Q: What does DFT-PBEsol give for a (0 0 1)-oriented tetragonal YbNi₄As₂ surface (space group No. 136) (7.4 Å slab)?
A: The density of states within about 0.2 eV of the Fermi level is 1.396 states/eV per atom.

Q: What does DFT-r2SCAN give for a (1 1 0)-oriented cubic YScIrNi surface (space group No. 216) (9.2 Å slab)?
A: The density of states within about 0.2 eV of the Fermi level is 0.578 states/eV per atom.

Task: estimate the DFT-PBEsol result for a (1 0 0)-oriented tetragonal TaV₂Co₅ surface (space group No. 139) (3.6 Å slab).
Answer: density of states within about 0.2 eV of the Fermi level 1.288 states/eV per atom

Q: What does vdW-DF-C09 give for a (1 1 0)-oriented tetragonal Mg₂TiAu₃ surface (space group No. 123) (8.9 Å slab)?
A: The density of states within about 0.2 eV of the Fermi level is 0.648 states/eV per atom and the largest spin moment on one atom is 1.038 μB.

Q: What does DFT-HSE06 give for a (1 1 0)-oriented tetragonal CoCu₃Al surface (space group No. 107) (5.6 Å slab)?
A: The density of states within about 0.2 eV of the Fermi level is 0.315 states/eV per atom and the spin polarisation near the Fermi level is -13.35 %.

Task: estimate the optB86b-vdW result for a (0 0 1)-oriented tetragonal Au₂Ag surface (space group No. 139) (6.1 Å slab).
Answer: density of states within about 0.2 eV of the Fermi level 0.329 states/eV per atom

Task: estimate the DFT-PBEsol result for a (10-11)-oriented hexagonal CaPt₆B₂ surface (space group No. 191) (7.2 Å slab).
Answer: density of states within about 0.2 eV of the Fermi level 0.631 states/eV per atom

Q: What does DFT-r2SCAN give for the (001) surface of MnP-type FeAs (space group Pnma) (8.9 Å film) (remark: not the ground state)?
A: The density of states within about 0.2 eV of the Fermi level is 0.579 states/eV per atom, the spin polarisation near the Fermi level is -23.56 % and the largest spin moment on one atom is 2.488 μB.